First-principles data

We ran r2SCAN meta-GGA on Ag at the Σ5 (210)[001] symmetric tilt grain boundary in fcc Ir (substituting for Ir 2.8 Å from the boundary plane, one solute atom per 0.83 nm²) (remark: this method missed its lab check) and found that its energy change on moving the solute from a substitutional site in bulk Ir to the segregation site is -0.11 eV.
When Al segregant at the Ti-terminated Ir(111)/TiN(111) coincidence interface (area per solute 1.02 nm², supercell with 16:13 surface cells, rotation angle 13.9°, in-plane strains in TiN of 0.8% and 0.8%) is calculated with RPBE (remark: not checked against measurements; an idealized interface, with no sites tried inside the TiN), the impurity segregation energy from substitutional solution in bulk iridium, energetically most favourable site (negative if bound) is -0.05 eV.
When Cl at the coherent Ir(111)/Ru(0001) interface (one solute per 0.77 nm² of interface, lattice-matched at 1:1 surface cells with a 0° twist, mismatch strain of 0.5% and 0.5% taken up by Ru) is calculated with RPBE (remark: not checked against measurements; an idealized interface, with no sites tried inside the Ru), the impurity segregation energy from substitutional solution in bulk iridium, energetically most favourable site (negative if bound) is -0.64 eV.
When F at the coincidence interface of Ir(111) with Si-terminated 3C-SiC(111) (one solute atom per 0.77 nm², matched at 4:3 surface cells, rotated by 30°, SiC strained by 1.9% and 1.9%) is calculated with RPBE (remark: not checked against measurements; an idealized interface, with no sites tried inside the SiC), the impurity segregation energy from substitutional solution in bulk iridium, energetically most favourable site (negative if bound) is -2.48 eV.
When Ti segregant at the coincidence interface between Ir(111) and β-Si3N4(0001) (area per solute 1.60 nm², supercell with 25:3 surface cells, rotation angle 30°, in-plane strains in Si3N4 of 3.2% and 3.2%) is calculated with r2SCAN meta-GGA (remark: not checked against measurements; an idealized interface, with no sites tried inside the Si3N4), the impurity segregation energy from substitutional solution in bulk iridium, energetically most favourable site (negative if bound) is -0.70 eV.
We ran r2SCAN meta-GGA on thorium at the coincidence-lattice interface of iridium (111) with the oxygen-terminated (0001) face of α-quartz SiO2 (area per solute 0.83 nm², supercell with 13:4 surface cells, rotation angle 13.9°, in-plane strains in SiO2 of -0.4% and -0.4%) (remark: not checked against measurements; an idealized interface, with no sites tried inside the SiO2; the partner has distorted) and found that its impurity segregation energy from substitutional solution in bulk iridium, energetically most favourable site (negative if bound) is -8.01 eV.
When Th at the coincidence interface of Ir(111) with N-terminated WC-type TaN(0001) (substituting on the most open Ir site, one solute atom per 1.02 nm², matched at 16:13 surface cells, rotated by 13.9°, TaN strained by 2.7% and 2.7%) is calculated with r2SCAN meta-GGA (remark: not checked against measurements; an idealized interface, with no sites tried inside the TaN), the energy change on moving the solute from a substitutional site in bulk Ir to the segregation site is -4.62 eV.
We ran r2SCAN meta-GGA on Th impurity at the coincidence interface of (111)-oriented Ir and (0001)-oriented Ti (substituting on the most open Ir site, one solute atom per 1.02 nm², matched at 16:13 surface cells, rotated by 13.9°, Ti strained by 2.7% and 2.7%) (remark: not checked against measurements; an idealized interface, with no sites tried inside the Ti; the interface's composition is only metastable; a lower structure may exist) and found that its energy change on moving the solute from a substitutional site in bulk Ir to the segregation site is 0.66 eV.